Ga3AlP4 (I-42m, #121) (carriers: electrons) was studied in PBEsol, with HSE06's band energies, where its best-axis electron mobility from a full-matrix-element calculation equals 300 cm2/V·s, its ab-plane electron mobility μe for tetragonal, trigonal or hexagonal symmetry equals 250 cm2/V·s, its μe ∥ c in a uniaxial crystal equals 300 cm2/V·s, its n-type weighted mobility μn(md*/m0)^(3/2) equals 400 cm2/V·s, its electron momentum relaxation time equals 61 fs and its magnitude of the thermoelectric power α for electron doping of 10¹⁸ cm⁻³ within that model equals 470 μV K⁻¹.